DFT results

At the rev-vdW-DF2 level, SiH4 adsorbed on Ni/Si-terminated NiSi(111) precovered with 1.9 dmap per nm² (1.54 nm² cell, dmap: 1-dimethylamino-2-propoxide) (remark: an adsorbed state may be short-lived; the layer has a lower arrangement that the search missed) shows a minimum bond length from adsorbed-species silicon to surface nickel of 2.31 Å, a d_min(Si_ads-Si_surf) of 2.79 Å, a minimum bond length from adsorbed-species hydrogen to surface nickel of 1.52 Å and a d_max(Si-H) within the adsorbate of 1.90 Å. At the rev-vdW-DF2 level, SiH4 adsorbed on Ni-terminated δ-Ni2Si(100) (axes b < a < c) precovered with 5.7 CO per nm² (1.05 nm² cell) (remark: the layer rearranges into a higher form than its reference, and a lower one may exist; it may split as it lands) shows a minimum bond length from adsorbed-species silicon to surface nickel of 2.27 Å, a minimum bond length from adsorbed-species hydrogen to surface nickel of 1.56 Å and a d_max(Si-H) within the adsorbate of 1.76 Å.